| Crystal | Space group | System | Theory | Remark | Result |
|---|---|---|---|---|---|
| SrPt<sub>2</sub>Si | P6<sub>2</sub>22 | - | DFT-PBEsol | - | wavenumber of the lowest-lying optical phonon at the Brillouin zone centre (negative if imaginary) 36.75 1/cm |
| Nb<sub>4</sub>W<sub>3</sub>Mo<sub>4</sub> | - | (110) surface slab, about 9 Å thick (on the ordered crystal's own axes) | DFT (LDA) | - | computed band gap 0.00 eV |
| TaNb<sub>4</sub>CN<sub>4</sub> | I4mm | neutral N vacancy (V<sub>N</sub>) (site 3 of 4), 50-atom cell | DFT-PBEsol | doubtful: the average over energy may be far from the value at the Fermi level itself, and can even change the other way | density of electronic states g(E) within roughly 0.4 eV on either side of the Fermi level 0.389 states/eV per atom |
| MnSi<sub>2</sub> (001) surface | I4/mmm | 7.3 Å film | BLYP+SOC | - | net magnetic moment μ 0.04 μ_B/atom |
| Y<sub>8</sub>Te | P-62m | neutral Xe interstitial defect (Xe<sub>i</sub>), 27-atom cell | r²SCAN+D3(BJ)-ATM+SOC | - | density of electronic states g(E) within roughly 0.4 eV on either side of the Fermi level 1.059 states/eV per atom |
| Ta<sub>8</sub>Pt (100) surface | I4/mmm | 14.4 Å film | r²SCAN+SOC | - | E<sub>vac</sub> − E<sub>F</sub> 3.95 eV |
| CoCuIn<sub>2</sub> | P6/mmm | Mg incorporated on the In sublattice (Mg<sub>In</sub>) (next to 6 Cu), 1 in 18 | DFT-PBEsol | - | energy of substitution -0.10 eV |
| ScIn<sub>2</sub>Al<sub>2</sub>N<sub>5</sub> | Imm2 | B incorporated on the Al sublattice (B<sub>Al</sub>), 1 in 10 | r²SCAN+rVV10 | - | energy of substitution 2.85 eV |
| V<sub>3</sub>Rh<sub>5</sub> | Amm2 | neutral Rh vacancy (Vac<sub>Rh</sub>) (site 2 of 3), 32-atom cell | DFT-HSE06 | doubtful: the cells may be in different spin or electronic states, so their differences needn't come from the stated change | density of electronic states g(E) within roughly 0.4 eV on either side of the Fermi level 0.510 states/eV per atom; total magnetic moment per cell 15.77 μ_B |
| W2TiSi2C5 | R3m | neutral Ti-on-W antisite (site 2 of 2), 40-atom cell | DFT-PBEsol | - | density of electronic states g(E) within roughly 0.4 eV on either side of the Fermi level 0.388 states/eV per atom |
| WTiC<sub>2</sub> | P31m | - | DFT-r2SCAN | - | lattice parameter along the a axis 5.195 Å; lattice parameter c 5.777 Å; mass per unit volume 9.434 g cm⁻³; mean nearest-neighbour distance 2.084 Å; shortest interatomic distance 2.004 Å |
| TiNb2N3 | P-6m2 | C substituting for N (next to 6 Nb), 1 in 12 | DFT-HSE06 | - | energy of substitution 2.09 eV |
| CeCuAl | P-62m | - | PET-OMat-S (machine-learned potential) | - | mean atomic volume 19.9 Å³ per atom |
| WRu<sub>5</sub> (10-10) surface | P-62m | 12.2 Å film | DFT-r2SCAN | - | γ<sub>surf</sub> 3.41 J/m^2 |
| InGaSSe | - | Si incorporated on the Ga sublattice (Si<sub>Ga</sub>) in a sheet, 1 in 9 | DFT-PBEsol | doubtful | E<sub>vac</sub> − E<sub>F</sub> 4.28 eV |
| TaSn2S3Se3 | P3m1 | - | DFT-r2SCAN | - | density of electronic states g(E) within roughly 0.4 eV on either side of the Fermi level 0.232 states/eV per atom |